{"formula": "Si3N4 with an overlayer of SiO2", "case": "Si atom (bonded to 3 N at 1.75 to 1.79 Å and 1 Si at 2.43 Å; 1.5 Å from the defect's centre; 0.5 Å into the amorphous Si3N4 from the interface) at an O vacancy (charge 0; 0.3 Å into the amorphous Si3N4 from the interface) in a stack", "xc": "DFT-HSE06", "remark": "one small model of the interface", "ground-state Si partial charge from intrinsic atomic orbitals [e]": 1.07}